With r2SCAN on r2SCAN+rVV10 geometries, we obtain for a surface O atom (bonded to Si, and to Mg of the adsorbate; 0.4 Å below the adsorbate-free surface's top heavy atom) beside the adsorbed product of the step Mg-O-H* + HfCl4 → Mg-O-HfCl3* + HCl (earlier: MgCp2 binds at O-H and loses Cp as CpH, then H2O replaces the grafted group's Cp with OH, releasing CpH) on α-cristobalite SiO$_{2}$ (101) with silanol number α$_{OH}$ = 4.9 nm⁻² (single silanols) (adsorption density 0.61 nm⁻²) (remark: the product may have lower forms) a ground-state Bader charge of O of -1.60 e and a QTAIM charge of O in the presence of the core hole, including the hole's charge of -0.86 e.